Simulation summary

α-aluminum(III) oxide, substitutional Ga on the Al site next to substitutional Hf on the Al site (GaAl–HfAl), charge state +1 by DFT-r2SCAN (remark: such values missed their lab check) => initial-state chemical shift of the O 1s binding energy with respect to the defect-free host, averaged over 3 atoms located 1.5 Å from the center of the defect 0.73 eV, initial-state chemical shift of the O 1s binding energy with respect to the defect-free host, averaged over 3 atoms located 2.8 Å from the center of the defect 0.67 eV, initial-state chemical shift of the O 1s binding energy with respect to the defect-free host, averaged over 3 atoms located 2.9 Å from the center of the defect 0.85 eV
monoclinic zirconium(IV) oxide, substitutional C on the O site next to substitutional Ca on the Zr site (CO–CaZr), charge state -2, at the O site coordinated by 3 Zr at 2.05–2.16 Å by DFT-r2SCAN (remark: such values missed their lab check) => O 1s initial-state CLS (binding-energy scale, perfect-crystal reference) of one atom at a distance of 2.3 Å from the defect centre -0.54 eV, O 1s initial-state CLS (binding-energy scale, perfect-crystal reference) of one atom at a distance of 2.4 Å from the defect centre -0.70 eV, O 1s initial-state CLS (binding-energy scale, perfect-crystal reference) of one atom at a distance of 2.6 Å from the defect centre -0.55 eV, O 1s initial-state CLS (binding-energy scale, perfect-crystal reference) of one atom at a distance of 2.8 Å from the defect centre -0.79 eV, initial-state O 1s core-level binding-energy shift relative to the perfect crystal (single atom 2.9 Å from the defect center, lower value of the 2 inequivalent sites at that distance) -0.47 eV, O 1s BE shift vs. defect-free bulk in the initial-state approximation (single atom 2.9 Å from the defect centre, higher-valued of 2 environments at this distance) 1.33 eV
monoclinic HfO2 [P21/c], Sn on Hf's site next to interstitial N, charge +1 by DFT-r2SCAN (remark: such values missed their lab check) => O 1s initial-state CLS (binding-energy scale, perfect-crystal reference) of one atom at a distance of 1.3 Å from the defect centre 2.40 eV, O 1s initial-state CLS (binding-energy scale, perfect-crystal reference) of one atom at a distance of 1.7 Å from the defect centre 0.38 eV, O 1s initial-state CLS (binding-energy scale, perfect-crystal reference) of one atom at a distance of 2.1 Å from the defect centre 0.56 eV, O 1s initial-state CLS (binding-energy scale, perfect-crystal reference) of one atom at a distance of 2.5 Å from the defect centre 0.42 eV, O 1s initial-state CLS (binding-energy scale, perfect-crystal reference) of one atom at a distance of 2.9 Å from the defect centre 2.36 eV, initial-state O 1s core-level binding-energy shift relative to the perfect crystal (single atom 3.0 Å from the defect center, lower value of the 2 inequivalent sites at that distance) -0.01 eV
alpha-quartz GeO2 [P3121], Hf on Ge's site next to P on Ge's site, charge +1 by DFT-r2SCAN (remark: such values missed their lab check) => O 1s initial-state CLS (binding-energy scale, perfect-crystal reference) of one atom at a distance of 0.7 Å from the defect centre 1.03 eV, O 1s initial-state CLS (binding-energy scale, perfect-crystal reference) of one atom at a distance of 2.1 Å from the defect centre 1.51 eV, O 1s initial-state CLS (binding-energy scale, perfect-crystal reference) of one atom at a distance of 2.6 Å from the defect centre 0.10 eV, O 1s initial-state CLS (binding-energy scale, perfect-crystal reference) of one atom at a distance of 2.7 Å from the defect centre 1.58 eV, O 1s initial-state CLS (binding-energy scale, perfect-crystal reference) of one atom at a distance of 2.8 Å from the defect centre 0.92 eV, initial-state O 1s core-level binding-energy shift relative to the perfect crystal (single atom 2.9 Å from the defect center, lower value of the 2 inequivalent sites at that distance) 0.09 eV
hafnium zirconate [Pc], substitutional C on the O site next to substitutional La on the Hf site (CO–LaHf), polar o-phase, (001) planes stacked Hf/Zr/Hf/Zr, q = +1, O site with 2 × d(Hf–O) of 2.12–2.24 Å and 2 × d(Zr–O) of 2.15–2.26 Å by DFT-r2SCAN (remark: such values missed their lab check) => O 1s initial-state CLS (binding-energy scale, perfect-crystal reference) of one atom at a distance of 3.2 Å from the defect centre -0.21 eV, initial-state O 1s core-level binding-energy shift relative to the perfect crystal (single atom 3.3 Å from the defect center, lower value of the 2 inequivalent sites at that distance) -0.20 eV, O 1s BE shift vs. defect-free bulk in the initial-state approximation (single atom 3.3 Å from the defect centre, higher-valued of 2 environments at this distance) 0.17 eV, O 1s initial-state CLS (binding-energy scale, perfect-crystal reference) of one atom at a distance of 3.8 Å from the defect centre -0.12 eV, O 1s initial-state CLS (binding-energy scale, perfect-crystal reference) of one atom at a distance of 4.3 Å from the defect centre 0.24 eV, O 1s initial-state CLS (binding-energy scale, perfect-crystal reference) of one atom at a distance of 4.4 Å from the defect centre 0.34 eV
zirconium(IV) silicate [I4_1/amd], substitutional P on the Si site next to the Si vacancy (PSi–VSi), charge state -3 by DFT-r2SCAN (remark: such values missed their lab check) => initial-state O 1s core-level binding-energy shift relative to the perfect crystal (single atom 4.2 Å from the defect center, lower value of the 2 inequivalent sites at that distance) -0.90 eV, O 1s BE shift vs. defect-free bulk in the initial-state approximation (single atom 4.2 Å from the defect centre, higher-valued of 2 environments at this distance) -0.54 eV, O 1s initial-state CLS (binding-energy scale, perfect-crystal reference) of one atom at a distance of 4.3 Å from the defect centre -0.50 eV
cubic yttrium sesquioxide, substitutional Ge on the Y site next to substitutional N on the O site (GeY–NO), charge state 0, at the Y site coordinated by 6 O at 2.25–2.33 Å by DFT-r2SCAN (remark: such values missed their lab check) => O 1s initial-state CLS (binding-energy scale, perfect-crystal reference) of one atom at a distance of 2.3 Å from the defect centre 0.74 eV, O 1s initial-state CLS (binding-energy scale, perfect-crystal reference) of one atom at a distance of 2.4 Å from the defect centre 0.77 eV, O 1s initial-state CLS (binding-energy scale, perfect-crystal reference) of one atom at a distance of 2.5 Å from the defect centre 0.75 eV, initial-state chemical shift of the O 1s binding energy with respect to the defect-free host, averaged over 2 atoms located 2.8 Å from the center of the defect -0.53 eV, initial-state chemical shift of the O 1s binding energy with respect to the defect-free host, averaged over 2 atoms located 3.6 Å from the center of the defect -0.03 eV, O 1s initial-state CLS (binding-energy scale, perfect-crystal reference) of one atom at a distance of 3.7 Å from the defect centre -0.04 eV
low quartz (silicon(IV) oxide), substitutional Al on the Si site next to a Na interstitial (Al_{Si}–Na_{i}), charge state 0 by DFT-r2SCAN (remark: such values missed their lab check) => O 1s initial-state CLS (binding-energy scale, perfect-crystal reference) of one atom at a distance of 1.4 Å from the defect centre -0.86 eV, O 1s initial-state CLS (binding-energy scale, perfect-crystal reference) of one atom at a distance of 1.5 Å from the defect centre -0.81 eV, O 1s initial-state CLS (binding-energy scale, perfect-crystal reference) of one atom at a distance of 2.6 Å from the defect centre -1.30 eV, Si 2p initial-state CLS (binding-energy scale, perfect-crystal reference) of one atom at a distance of 2.7 Å from the defect centre -0.29 eV, Si 2p initial-state CLS (binding-energy scale, perfect-crystal reference) of one atom at a distance of 2.8 Å from the defect centre -0.28 eV, O 1s initial-state CLS (binding-energy scale, perfect-crystal reference) of one atom at a distance of 2.9 Å from the defect centre -1.29 eV